Q: What does HSE06 give for Pd-site Zn (ZnPd) in tetragonal NbRh2Pd (P4/mmm) (site fraction 1/8)?
A: The density of states within about 0.4 eV of the Fermi energy is 0.443 states/eV per atom.

Task: estimate the vdW-DF-cx result for a neutral H interstitial (H_i) in tetragonal RhPd8 (I4/mmm) (27 atoms/cell).
Answer: density of states within about 0.4 eV of the Fermi energy 1.716 states/eV per atom

Q: What does PBEsol give for tetragonal PtNiAuGa (P4mm)?
A: The density of states within about 0.4 eV of the Fermi energy is 0.388 states/eV per atom.

Task: estimate the revTPSS result for Zr-site Hf (HfZr) in trigonal ZrPdTe4 (P-3m1) (site fraction 1/4).
Answer: density of states within about 0.4 eV of the Fermi energy 0.442 states/eV per atom

Task: estimate the PBEsol result for hexagonal SrCo2Ga9 (P6/mmm) (remark: doubtful).
Answer: density of states within about 0.4 eV of the Fermi energy 0.245 states/eV per atom

Q: What does PBEsol give for LaAl2Ge2 (P-3m1)?
A: The density of states within about 0.4 eV of the Fermi energy is 0.369 states/eV per atom.

Task: estimate the HSE06 result for a neutral Al antisite on the Cu site (AlCu) (6-fold site) in trigonal LuCuAl (P31m) (27 atoms/cell).
Answer: density of states within about 0.4 eV of the Fermi energy 0.329 states/eV per atom

Q: What does r2SCAN give for a neutral Mn vacancy (VMn) in orthorhombic MnAl2 (Fddd) (24 atoms/cell)?
A: The density of states within about 0.4 eV of the Fermi energy is 0.584 states/eV per atom, the spin polarisation near the Fermi level is -37.37 %, the net spin magnetization integrated over the cell is 15.65 μB and the maximum local spin moment is 3.040 μB.

Task: estimate the SG4 result for orthorhombic Nb4NiPt3 (Fmm2).
Answer: density of states within about 0.4 eV of the Fermi energy 0.888 states/eV per atom

Task: estimate the r²SCAN+D3(BJ) result for Nb-site Zr (ZrNb) in hexagonal NbAu2 (P6/mmm) (site fraction 1/9).
Answer: density of states within about 0.4 eV of the Fermi energy 0.320 states/eV per atom

Q: What does PBEsol give for cubic MgYScAl (F-43m)?
A: The density of states within about 0.4 eV of the Fermi energy is 0.657 states/eV per atom.

Q: What does r²SCAN+D3(BJ) give for trigonal TiPt4Se8Te2 (P3m1)?
A: The density of states within about 0.4 eV of the Fermi energy is 0.299 states/eV per atom, the spin polarisation near the Fermi level is 10.12 % and the maximum local spin moment is 0.127 μB.